[PBE0-D3(BJ) on r2SCAN+rVV10 geometries] amorphous phase of Na2Si2O5, reaction Na-O + H2O → Na-OH + H-O of one molecule with one Na-O bond, at a representative 2.33 Å Na–O bond, with the attacked Na coordinated by 5 O, and the leaving O by 1 Si and 3 Na at 94°, 101° and 113° to that bond (remark: barely checked against measurements; a learned potential made the glass; other bonds change too; probably about 0.2 eV too low, to judge by coupled cluster on molecules; the search is unsure in glasses with a metal; the attacked bond doesn't fully break): ETS (vs. free gas + empty glass) = 0.65 eV, ΔE‡ relative to the molecule's lowest minimum beside the bond = 1.46 eV